Simulation summary

- Sr2Ag2Bi2Se3S3 [P-1], 2/2 superlattice: vdW-DF3-opt1 computed bandgap 0.87 eV
- Mo2IrCo intermetallic [I4/mmm]: DFT-LDA density of states N(E) averaged over approximately E_F ± 0.4 eV 0.704 states/eV per atom
- Ag2ScAlO4 [P2/c], 2 + 2 superlattice: HSE electron band mass 0.54 m_0
- ruthenium nickel aluminum carbide Ru2Ni4Al2C [P4/mmm]: HSE (remark: doubtful: it includes the strain energy of another functional's geometry) ΔE_f -0.33 eV/atom
- ZrTiTaVN2 [Pmm2], 1/1 superlattice: r²SCAN density of states N(E) averaged over approximately E_F ± 0.4 eV 0.473 states/eV per atom
- Sn6TeSe [Pmmm], 1/1 superlattice: PBEsol+D3(BJ)+SOC computed bandgap 0.00 eV
- zirconium germanide Zr2Ge [I4/mcm]: DFT-LDA (remark: doubtful: it includes the strain energy of another functional's geometry) ΔE_f -0.79 eV/atom
- niobium vanadium carbide NbVC2 [Pmmn], 2/2 superlattice: SevenNet-l3i5 (machine-learned potential) volume per atom 10.3 Å³/atom
- MgZnPN3 [Cm], 2/2 superlattice: GGA-PBEsol volume per atom 10.6 Å³/atom
- WV2Re2Al intermetallic [Pm], 2/2 superlattice: r²SCAN ΔE_f -0.07 eV/atom
- TaWRu4In2 intermetallic [R-3m], 2/2 superlattice: r²SCAN calculated density 13.23 g/cm³, avg. NN distance r_NN 2.709 Å, lattice parameter along the a axis 4.461 Å, cell length c 43.64 Å, mean separation ⟨d⟩ between tantalum and its 8 closest neighbors 2.739 Å, mean separation ⟨d⟩ between tungsten and its 8 closest neighbors 2.721 Å
- SnAt2, sheet, two layers, parallel, At over At: rVV10 electron affinity 4.14 eV